DFT results

CdTe, H at an interstitial site paired with a Te monovacancy (H_i–V_Te), defect charge of -1 | r2SCAN meta-GGA (remark: the vacancy's electrons may be shared out unevenly) | average Bader charge of 2 Cd atoms 2.2 Å from the defect center: 0.65 e | average Bader charge of 2 Cd atoms 2.8 Å from the defect center: 0.37 e | average Bader charge of 4 Te atoms 4.2 Å from the defect center: -0.60 e | average Bader charge of 3 Te atoms 4.3 Å from the defect center: -0.60 e | Bader atomic charge at a single Te site (distance to defect centre: 4.4 Å): -0.61 e | average Bader charge of 2 Cd atoms 4.9 Å from the defect center: 0.59 e